crystal, space group, case, method, remark, defect formation energy [eV]
BiSb3S2Te4, "P1, No. 1", "neutral Te-on-S antisite defect (Te_S) (3-fold site), 30-atom cell, chemical potentials of the pure elements", vdW-DF-cx, -, 0.4
ordered Hg0.5Zn0.5S, "P6_3mc, No. 186", "neutral S vacancy (V_S) (next to 1 Hg and 3 Zn), 32-atom cell, chemical potentials of the pure elements", SevenNet-0 (machine-learned potential), -, 2.0
Sn2Si3C4Ge, Cm, "neutral Ge-on-Sn antisite (next to 3 C and 1 Ge), 30-atom cell, from the pure elements", PET-MAD-S 1.6 (machine-learned potential), -, -0.3
ordered In0.25Al0.75N, "P3m1, No. 156", "neutral Al vacancy (V_Al) (site 1 of 3), 32-atom cell, chemical potentials of the pure elements", DFT (PBEsol), -, 8.6
WP2, Cmc21, "neutral P vacancy (4-fold site), 36-atom cell, W-rich", optB88-vdW, doubtful: it includes the strain energy of another functional's geometry, 2.4
ScBiAl2O6, R3, "neutral Al vacancy (site 2 of 2), 40-atom cell, from the pure elements", DFT-LDA, doubtful: it includes the strain energy of another functional's geometry, 10.9
In3GaAl2P6, "P-4m2, No. 115", "neutral Al interstitial (Al_i), 24-atom cell, chemical potentials of the pure elements", DFT (PBE), -, 3.1
AlCu, P-1, "neutral Al vacancy (next to 3 Al and 8 Cu), 30-atom cell, Al-rich", LAK, doubtful: it includes the strain energy of another functional's geometry, 1.6
D019 Ti3Ga, P63/mmc, "neutral Ga vacancy, 24-atom cell, Ti-rich", WC, doubtful: it includes the strain energy of another functional's geometry, 2.8
ZrO2, Pca21, "neutral O vacancy (3-fold site), 24-atom cell, Zr-rich", optB88-vdW, doubtful: it includes the strain energy of another functional's geometry, 0.9
moissanite-6H (silicon carbide), -, "neutral C-on-Si antisite defect (C_Si) (site 1 of 3), C-rich case, periodic cell with 48 atoms", DFT (PBEsol), -, 3.2
Pb3Si2C3, -, "neutral C vacancy (V_C) (site 2 of 3) in a sheet, 32-atom cell, chemical potentials of the pure elements", DFT (PBE), -, -1.9
NbWMo2S8, Pmm2, "neutral W-on-Mo antisite (site 2 of 2), 24-atom cell, from the pure elements", PET-OMAD-S (machine-learned potential), doubtful: it includes the strain energy of another functional's geometry, 0.2
W2SSe3, P-1, "neutral S vacancy, 24-atom cell, from the pure elements", optB88-vdW, doubtful: it includes the strain energy of another functional's geometry, 3.6
ordered CdSe0.75Te0.25, "P3m1, No. 156", "neutral Te vacancy (V_Te), 32-atom cell, chemical potentials of the pure elements", MACE-MPA-0 (machine-learned potential), -, 2.3
ordered Sn0.1Si0.4Ge0.5, "Cm, No. 8", "neutral Ge vacancy (V_Ge) (site 5 of 5), 30-atom cell, chemical potentials of the pure elements", SevenNet-l3i5 (machine-learned potential), -, 1.4
tetragonal silver monoxide, -, "neutral O interstitial (O_i), Ag-rich case, periodic cell with 32 atoms", PET-MAD-S 1.6 (machine-learned potential), -, 1.6
MoNbS4, P-6m2, "neutral S vacancy (next to 3 Nb), 24-atom cell, from the pure elements", SevenNet-0 (machine-learned potential), doubtful: it includes the strain energy of another functional's geometry, 2.1
ditungsten boride, "I4/mcm, No. 140", "neutral N interstitial defect (N_i), B-rich case, periodic cell with 24 atoms", r2SCAN meta-GGA, -, 2.6
Mg6ZnS7, "R-3m, No. 166", "neutral H interstitial defect (H_i), 42-atom cell, chemical potentials of the pure elements", MACE-MPA-0 (machine-learned potential), -, 1.4
SnGe3, P3m1, "neutral H interstitial, 32-atom cell, Sn-rich", DFT-LDA, -, 0.9
Sb2STe2, -, "neutral S vacancy (V_S) in a sheet, 35-atom cell, chemical potentials of the pure elements", DFT (PBEsol), -, 1.4
In3GaSe3S, P3m1, "neutral In-on-Se antisite (site 3 of 3), 32-atom cell, from the pure elements", r2SCAN+D3(BJ)-ATM, doubtful: it includes the strain energy of another functional's geometry, 3.1
zirconium ditelluride, "P-3m1, No. 164", "neutral Li interstitial defect (Li_i), Zr-rich case, periodic cell with 27 atoms", PET-MAD-S 1.6 (machine-learned potential), doubtful: it includes the strain energy of another functional's geometry, -1.4